Task: estimate the MN15-L result for AuPtTi (I4mm).
Answer: density of states within about 0.2 eV of the Fermi level 0.417 states/eV per atom and mean Fermi velocity 4.438 10⁵ m/s